Computed values

formula; case; theory; remark; result
OCH3-terminated α-cristobalite SiO2(101) at 4.9 OCH3 nm⁻²; etch step (*O)3Si(OCH3) + HF(g) + HF(g) → (*O)2SiF(OCH3) + *OH + HF(g) (HF breaking the Si-O back bond, with a second HF as the proton's relay), cell area 1.63 nm²; rev-vdW-DF2//r2SCAN+rVV10; not checked against measurements; "E_coads (both molecules before reaction, negative when bound) -0.95 eV; reaction energy ΔEr (free reactants → free products) 0.48 eV; ΔEr for the most favorable site identified (isolated reactants → isolated products) -0.33 eV; energy of reaction from infinitely separated reactants to surface-bound products prior to desorption 0.10 eV"
gaseous ZnMe(tBu); name: (tert-butyl)(methyl)zinc; binary-encounter-Bethe (BEB) theory on G0W0 levels//ωB97X-D3(BJ); not checked against measurements; "Maxwell-averaged electron ionisation rate coefficient ⟨σv⟩ at Te = 2 eV 5.1e-16 m³/s; Maxwell-averaged electron ionisation rate coefficient ⟨σv⟩ at Te = 3 eV 3.9e-15 m³/s; Maxwell-averaged electron ionisation rate coefficient ⟨σv⟩ at Te = 5 eV 2.5e-14 m³/s; Maxwell-averaged electron ionisation rate coefficient ⟨σv⟩ at Te = 10 eV 1.3e-13 m³/s"
decomposition of adsorbed SiI2CH2CHCH2 to adsorbed CH2CHCH2 and adsorbed SiI2 on Co/Si-terminated CoSi2(110); -; rev-vdW-DF2; "this method missed its lab check; no saddle, and the path may rise further"; top of the proposed energy profile, referenced to the adsorbed reactant 1.08 eV
the reaction Mo(NH)F4* + H* → Mo(NH)F3* + HF* on Mo/N-terminated β-Mo2N(001); -; harmonic transition-state theory on r2SCAN+rVV10//rev-vdW-DF2; "the same calculation in rev-vdW-DF2 missed its lab check on barriers; a lower minimum than the products' lies just after the saddle; only an estimate, as no saddle converged"; log10 kb (s⁻¹ per site, unit coverages) at 300 °C 4.7